| crystal | space group | system | method | remark | surface energy [J/m^2] |
|---|---|---|---|---|---|
| lanthanum scandium phosphide LaScP | I4/mmm, no. 139 | (1 0 0) surface, 8.3-Å-thick slab | HISS+SOC | doubtful: it includes the strain energy of another functional's geometry | 1.02 |
| CaCu2Ge | P63/mmc | (10-10) surface, 10.7 Å film | GGA-PBEsol | - | 1.34 |